| formula | case | method | remark | result |
|---|---|---|---|---|
| gaseous TaF2Cl2 | name: dichlorodifluorotantalum | binary-encounter-Bethe (BEB) theory on Hartree-Fock orbitals with an ωB97M-V threshold | not checked against measurements; Hartree-Fock's electronic state may differ from DFT's | total electron-impact ionization cross section at the peak 11.2 Å²; electron energy E_max at peak ionization cross section 85 eV |
| gaseous Mo(EtCp)(CO) | name: carbonyl(ethylcyclopentadienyl)molybdenum | binary-encounter-Bethe (BEB) theory on Hartree-Fock orbitals with an ωB97M-V threshold | not checked against measurements; Hartree-Fock's electronic state may differ from DFT's | total electron-impact ionization cross section at the peak 24.5 Å²; electron energy E_max at peak ionization cross section 74 eV |
| gaseous CuCp(thf) | name: (cyclopentadienyl)(tetrahydrofuran)copper | binary-encounter-Bethe (BEB) theory on Hartree-Fock orbitals with an ωB97M-V threshold | not checked against measurements; Hartree-Fock's electronic state may differ from DFT's | total electron-impact ionization cross section at the peak 24.9 Å²; electron energy E_max at peak ionization cross section 84 eV |
| gaseous YO(OH) | name: hydroxooxoyttrium | binary-encounter-Bethe (BEB) theory on Hartree-Fock orbitals with an ωB97M-V threshold | not checked against measurements; Hartree-Fock's electronic state may differ from DFT's | total electron-impact ionization cross section at the peak 9.05 Å²; electron energy E_max at peak ionization cross section 79 eV |
| gaseous MoCl4(PMe3) | name: tetrachloro(trimethylphosphine)molybdenum | binary-encounter-Bethe (BEB) theory on Hartree-Fock orbitals with an ωB97M-V threshold | not checked against measurements; Hartree-Fock's electronic state may differ from DFT's | total electron-impact ionization cross section at the peak 27.9 Å²; electron energy E_max at peak ionization cross section 72 eV |
| gaseous AlH2(hmds) | name: (bis(trimethylsilyl)amido)dihydridoaluminium | binary-encounter-Bethe (BEB) theory on Hartree-Fock orbitals with an ωB97M-V threshold | not checked against measurements | total electron-impact ionization cross section at the peak 28.6 Å²; electron energy E_max at peak ionization cross section 70 eV |
| gaseous CH3CCl3 | name: 1,1,1-trichloroethane | binary-encounter-Bethe (BEB) theory on Hartree-Fock orbitals with an ωB97M-V threshold | - | total electron-impact ionization cross section at the peak 13.4 Å² |
| gaseous Ru(allyl)2(cod) | name: bis(allyl)(1,5-cyclooctadiene)ruthenium | binary-encounter-Bethe (BEB) theory on Hartree-Fock orbitals with an ωB97M-V threshold | not checked against measurements; Hartree-Fock's electronic state may differ from DFT's | total electron-impact ionization cross section at the peak 39.8 Å²; electron energy E_max at peak ionization cross section 74 eV |
| gaseous MoCl3(NH2) | name: amidotrichloromolybdenum | binary-encounter-Bethe (BEB) theory on Hartree-Fock orbitals with an ωB97M-V threshold | not checked against measurements; Hartree-Fock's electronic state may differ from DFT's | total electron-impact ionization cross section at the peak 15.5 Å²; electron energy E_max at peak ionization cross section 74 eV |
| gaseous GeHFCl | name: chlorofluorogermyl radical | binary-encounter-Bethe (BEB) theory on Hartree-Fock orbitals with an ωB97M-V threshold | - | total electron-impact ionization cross section at the peak 7.20 Å² |
| gaseous GeH3(OH) | name: hydroxygermane | binary-encounter-Bethe (BEB) theory on Hartree-Fock orbitals with an ωB97M-V threshold | not checked against measurements | total electron-impact ionization cross section at the peak 6.05 Å²; electron energy E_max at peak ionization cross section 74 eV |
| gaseous TaF2Cl3 | name: trichlorodifluorotantalum | binary-encounter-Bethe (BEB) theory on Hartree-Fock orbitals with an ωB97M-V threshold | not checked against measurements; Hartree-Fock's electronic state may differ from DFT's | total electron-impact ionization cross section at the peak 13.3 Å²; electron energy E_max at peak ionization cross section 86 eV |
| gaseous CF3OH | name: trifluoromethanol | binary-encounter-Bethe (BEB) theory on Hartree-Fock orbitals with an ωB97M-V threshold | - | total electron-impact ionization cross section at the peak 5.81 Å² |
| gaseous HfH2 | name: hafnium dihydride | binary-encounter-Bethe (BEB) theory on Hartree-Fock orbitals with an ωB97M-V threshold | not checked against measurements; Hartree-Fock's electronic state may differ from DFT's; spin-contaminated | total electron-impact ionization cross section at the peak 7.00 Å²; electron energy E_max at peak ionization cross section 50 eV |
| gaseous OsBr2 | name: osmium dibromide | binary-encounter-Bethe (BEB) theory on Hartree-Fock orbitals with an ωB97M-V threshold | not checked against measurements; Hartree-Fock's electronic state may differ from DFT's | total electron-impact ionization cross section at the peak 12.4 Å²; electron energy E_max at peak ionization cross section 65 eV |
| gaseous B(OiPr)3 | name: triisopropoxyborane | binary-encounter-Bethe (BEB) theory on Hartree-Fock orbitals with an ωB97M-V threshold | not checked against measurements | total electron-impact ionization cross section at the peak 29.2 Å²; electron energy E_max at peak ionization cross section 82 eV |
| gaseous SiMe2 | name: dimethylsilicon | binary-encounter-Bethe (BEB) theory on Hartree-Fock orbitals with an ωB97M-V threshold | not checked against measurements | total electron-impact ionization cross section at the peak 9.86 Å²; electron energy E_max at peak ionization cross section 64 eV |
| gaseous HfMe2 | name: dimethylhafnium | binary-encounter-Bethe (BEB) theory on Hartree-Fock orbitals with an ωB97M-V threshold | not checked against measurements; Hartree-Fock's electronic state may differ from DFT's; the spin-orbit correction may lower a closed shell slightly too much | total electron-impact ionization cross section at the peak 12.1 Å²; electron energy E_max at peak ionization cross section 60 eV |
| gaseous InMe2(iPr) | name: isopropyldimethylindium | binary-encounter-Bethe (BEB) theory on Hartree-Fock orbitals with an ωB97M-V threshold | not checked against measurements | total electron-impact ionization cross section at the peak 18.6 Å²; electron energy E_max at peak ionization cross section 74 eV |
| gaseous Si2H5Cl | name: chlorodisilane | binary-encounter-Bethe (BEB) theory on Hartree-Fock orbitals with an ωB97M-V threshold | - | total electron-impact ionization cross section at the peak 11.2 Å² |
| gaseous GeClBr2 | name: dibromochlorogermyl radical | binary-encounter-Bethe (BEB) theory on Hartree-Fock orbitals with an ωB97M-V threshold | not checked against measurements | total electron-impact ionization cross section at the peak 13.7 Å²; electron energy E_max at peak ionization cross section 64 eV |
| gaseous Se(SiMe3) | name: (trimethylsilyl)selenium | binary-encounter-Bethe (BEB) theory on Hartree-Fock orbitals with an ωB97M-V threshold | not checked against measurements | total electron-impact ionization cross section at the peak 15.9 Å²; electron energy E_max at peak ionization cross section 66 eV |
| gaseous PMe | name: methylphosphorus | binary-encounter-Bethe (BEB) theory on Hartree-Fock orbitals with an ωB97M-V threshold | not checked against measurements | total electron-impact ionization cross section at the peak 6.97 Å²; electron energy E_max at peak ionization cross section 62 eV |
| gaseous HfH(NMe2) | name: (dimethylamido)hydridohafnium | binary-encounter-Bethe (BEB) theory on Hartree-Fock orbitals with an ωB97M-V threshold | not checked against measurements; Hartree-Fock's electronic state may differ from DFT's; the spin-orbit correction may lower a closed shell slightly too much | total electron-impact ionization cross section at the peak 13.8 Å²; electron energy E_max at peak ionization cross section 64 eV |
| gaseous La(iPrCp) | name: (isopropylcyclopentadienyl)lanthanum | binary-encounter-Bethe (BEB) theory on Hartree-Fock orbitals with an ωB97M-V threshold | not checked against measurements; its ionization threshold is unsure; Hartree-Fock's electronic state may differ from DFT's; a ground state's spin is unsure; spin-contaminated | total electron-impact ionization cross section at the peak 26.2 Å²; electron energy E_max at peak ionization cross section 63 eV |
| gaseous SiHFCl2 | name: dichlorofluorosilane | binary-encounter-Bethe (BEB) theory on Hartree-Fock orbitals with an ωB97M-V threshold | - | total electron-impact ionization cross section at the peak 9.35 Å² |
| gaseous ZnEt(nPr) | name: ethyl(propyl)zinc | binary-encounter-Bethe (BEB) theory on Hartree-Fock orbitals with an ωB97M-V threshold | not checked against measurements | total electron-impact ionization cross section at the peak 16.8 Å²; electron energy E_max at peak ionization cross section 76 eV |
| gaseous Mo(PF3)4 | name: tetrakis(trifluorophosphine)molybdenum | binary-encounter-Bethe (BEB) theory on Hartree-Fock orbitals with an ωB97M-V threshold | not checked against measurements; Hartree-Fock's electronic state may differ from DFT's | total electron-impact ionization cross section at the peak 24.5 Å²; electron energy E_max at peak ionization cross section 107 eV |
| gaseous HfCl3(OCH2CF3) | name: trichloro(2,2,2-trifluoroethoxo)hafnium | binary-encounter-Bethe (BEB) theory on Hartree-Fock orbitals with an ωB97M-V threshold | not checked against measurements; Hartree-Fock's electronic state may differ from DFT's | total electron-impact ionization cross section at the peak 19.0 Å²; electron energy E_max at peak ionization cross section 88 eV |
| gaseous CH2 | name: methylene | binary-encounter-Bethe (BEB) theory on Hartree-Fock orbitals with an ωB97M-V threshold | - | total electron-impact ionization cross section at the peak 2.75 Å² |
| gaseous HfCl2(NEt2) | name: dichloro(diethylamido)hafnium | binary-encounter-Bethe (BEB) theory on Hartree-Fock orbitals with an ωB97M-V threshold | not checked against measurements; Hartree-Fock's electronic state may differ from DFT's | total electron-impact ionization cross section at the peak 22.7 Å²; electron energy E_max at peak ionization cross section 73 eV |
| gaseous Mn(MeCp)(CO) | name: carbonyl(methylcyclopentadienyl)manganese | binary-encounter-Bethe (BEB) theory on Hartree-Fock orbitals with an ωB97M-V threshold | not checked against measurements; Hartree-Fock's electronic state may differ from DFT's | total electron-impact ionization cross section at the peak 18.7 Å²; electron energy E_max at peak ionization cross section 80 eV |